* Pt₅Se₉Te (P3m1, no. 156), Se_Pt[0] (site 3 of 5), 60-atom supercell: HSE12 density of electronic states g(E) within roughly 0.4 eV on either side of the Fermi level 0.139 states/eV per atom
* Ti₅Al₂C₃ (R3̄m, no. 166), vanadium substituting for Al, 1 of 8 replaced: r2SCAN density of electronic states g(E) within roughly 0.4 eV on either side of the Fermi level 0.400 states/eV per atom, spin polarisation near the Fermi level 1.55 %, net spin magnetisation per cell 2.793 μB, largest single-site spin moment (m_max) 2.248 μB
* Hg₃PbTe₄ (Pm3̄m, no. 221): r2SCAN (remark: doubtful: the cell and its end members may not have kept one structure) ΔE_mix vs. Fm3̄m PbTe and Fm3̄m HgTe 38.91 meV per atom
* Hf₃ZrC₂ (R3̄m, no. 166), vanadium substituting for Hf, 1 of 12 replaced: r2SCAN a-axis lattice constant 6.551 angstrom, unit-cell edge length c 15.73 angstrom, ⟨d⟩ from the doped site to its 3 NNs 2.067 angstrom, volumetric strain based on volume per atom -1.936 %
* Co₃NiAl₄ (P4/mmm, no. 123), Va_Al[0] (next to 8 Co), 32-atom supercell: r²SCAN+rVV10 (remark: doubtful) net spin magnetisation per cell 1.078 μB
* elemental selenium (1 1 0) surface (Cmcm, no. 63), 8.7 Å thin film: PBEsol (remark: doubtful) workfunction 4.78 eV [expt.: Se (phase not stated): work function = 5.9 eV (clean surface in vacuum)]
* Ga₅P₂As₂Sb (Cm, no. 8): PET-OMAD-S (machine-learned potential) transverse sound velocity v_t of the polycrystalline aggregate 2.724 km s⁻¹, elastic-constant Debye temperature T_D 318.9 K
* HfTiSnS₆ (P3m1, no. 156), Va_S[0] (site 1 of 6), 36-atom supercell: OFR2 theoretical E_LUMO − E_HOMO 0.000 eV
* Fe₂CoPd₃ (1 1 0) surface (P4/mmm, no. 123), 5.6 Å thin film: HSE12s (remark: doubtful: it includes the strain energy of another functional's geometry) surface energy 1.47 J/m²
* La2Ni4GeSb3 (P-4m2), Si substituting for Sb (4-fold site), 1 in 12: HSE06 density of electronic states g(E) within roughly 0.4 eV on either side of the Fermi level 0.382 states/eV per atom
* GaAl₃As₄ (Cm, no. 8), Al_As[0] (site 1 of 8), 32-atom supercell: HSE06 theoretical E_LUMO − E_HOMO 0.000 eV
* La₃CuSnS₇ (P6₃, no. 173), Ag_Cu, 1 of 4 replaced: GW (G0W0@PBEsol) theoretical largest energy gap near the Fermi level 3.042 eV, theoretical E_LUMO − E_HOMO 3.042 eV
* cobalt monoboride (1 1 0) surface (Pnma, no. 62), 6.5 Å thin film: r2SCAN VBM depth below vacuum 5.17 eV
* W₃ReSSe₇ (Pm, no. 6), N_Se (site 5 of 7), doped with 7.14% nitrogen: r²SCAN+rVV10 density of electronic states g(E) within roughly 0.4 eV on either side of the Fermi level 0.163 states/eV per atom, spin polarisation near the Fermi level 10.60 %, largest single-site spin moment (m_max) 0.182 μB
* Zr₆TiBi₂ (P6̄2m, no. 189), Hf_Zr (14-fold site), doped with 8.33% hafnium: r2SCAN density of electronic states g(E) within roughly 0.4 eV on either side of the Fermi level 0.733 states/eV per atom
* NbMoSn₄ (I4/mcm, no. 140), Sb_Sn, 1 of 16 replaced: r2SCAN a-axis lattice constant 6.822 angstrom, unit-cell edge length c 11.25 angstrom, ⟨d⟩ from the doped site to its 13 NNs 3.264 angstrom, volumetric strain based on volume per atom -0.105 %
* Sr₂MgPd₄Si₃ (P4̄m2, no. 115), Siᵢ[0], 40-atom supercell: r2SCAN density of electronic states g(E) within roughly 0.4 eV on either side of the Fermi level 0.432 states/eV per atom
* TiNbGe (P6̄2m, no. 189): PBEsol C33 245.5 GPa, C44 103.0 GPa, Hill-averaged Poisson ratio 0.290, isotropic aggregate V_P 6.236 km s⁻¹, transverse sound velocity v_t of the polycrystalline aggregate 3.393 km s⁻¹, elastic-constant Debye temperature T_D 446.5 K
* A15 trimolybdenum silicide (Pm3̄n, no. 223), W_Mo, 1 of 24 replaced: PET-MAD-S 1.6 (machine-learned potential) ΔE_sub 0.39 eV
* CaMgScIn (F-43m), Hf substituting for Sc, 1 in 8: r²SCAN+rVV10 density of electronic states g(E) within roughly 0.4 eV on either side of the Fermi level 0.622 states/eV per atom
* Ni₇PdCu₂Ag₂ (P1, no. 1): MACE-MPA-0 (machine-learned potential) transverse sound velocity v_t of the polycrystalline aggregate 2.445 km s⁻¹, elastic-constant Debye temperature T_D 350.6 K
* MoNi5 (P-62m): PBEsol lowest zone-centre optic mode frequency (negative when imaginary) 151.3 cm^-1
* TiP₂O₆F₂ (P3̄, no. 147), two-dimensional structure, 2-layer stack: HSE06+D3 cleavage energy 0.18 J/m²
* TaCoSi (F-43m), V substituting for Ta, 1 in 8: PBEsol theoretical largest energy gap near the Fermi level 1.019 eV, theoretical E_LUMO − E_HOMO 1.019 eV